The (1 0 0) facet of TiIn₂ intermetallic in Cmmm (6.3 Å film) was studied in r²SCAN, where its density of states N(E) averaged over approximately EF ± 0.2 eV equals 0.801 states/eV per atom.